## Pb₃ZrTi₂O₉ (Pm), neutral Zr antisite on the Pb site (4-fold site), 30 atoms per supercell, pure elements as reference
DFT (PBEsol) results
formation energy: -2.5 eV

## ordered Ge₀.₅Si₂Sn₀.₅C₂ (P3m1), neutral Ge antisite on the Si site (site 2 of 4), periodic cell with 30 atoms
DFT (PBE) results
density of states within about 0.4 eV of the Fermi level: 0.135 states/eV per atom